First-principles data

tetragonal GeO₂, Ga–vacancy defect pair (GaGe–VO), charge 0, spin 1/2, about Cs symmetry, nucleus: Ge with 5 O at 1.79 to 1.85 Å, 3.63 Å from the atom with the most spin
functional: PBEsol on HSE06 geometries
remark: this charge is never the stable one; the isotropic part lacks core polarization
isotropic hyperfine coupling A_iso of the ⁷³Ge nucleus: -31.9 MHz
b(⁷³Ge) (hyperfine tensor with A∥ = a + 2b): -1.20 MHz

wurtzite AlN (P6₃mc, #186), Ge–Li defect pair (GeAl–LiAl), charge +1, spin 1, about C1 symmetry, nucleus: Ge with 4 N at 1.82 to 1.89 Å, part of the defect, 5.01 Å from the atom with the most spin
functional: PBEsol on HSE06 geometries
remark: the ground state is unsure; the isotropic part lacks core polarization
isotropic hyperfine coupling A_iso of the ⁷³Ge nucleus: 0.56 MHz
b(⁷³Ge) (hyperfine tensor with A∥ = a + 2b): -0.05 MHz